First-principles data

Task: estimate the r²SCAN+rVV10 result for PbI2 in I-42d.
Answer: total magnetic moment per atom 0.00 Bohr magnetons per atom

Q: What does PBE give for Pd$_3$Ni in I4/mmm?
A: The total magnetic moment per atom is 0.46 Bohr magnetons per atom.

Q: What does r²SCAN give for LaKCs$_2$P$_2$ in Ibam?
A: The total magnetic moment per atom is 0.00 Bohr magnetons per atom.

Q: What does r²SCAN give for monoclinic Na2AgHgF6 in P21/c?
A: The total magnetic moment per atom is 0.00 Bohr magnetons per atom.

Task: estimate the HSEsol result for CuLuSrS$_3$ in Cmcm.
Answer: total magnetic moment per atom 0.00 Bohr magnetons per atom

Task: estimate the r²SCAN result for BiKClF$_7$ in C2/m.
Answer: total magnetic moment per atom 0.00 Bohr magnetons per atom

Task: estimate the r²SCAN result for BiPbZr$_6$ in C2.
Answer: total magnetic moment per atom 0.00 Bohr magnetons per atom

Task: estimate the PBE result for TaInF$_6$ in P-31c.
Answer: total magnetic moment per atom 0.00 Bohr magnetons per atom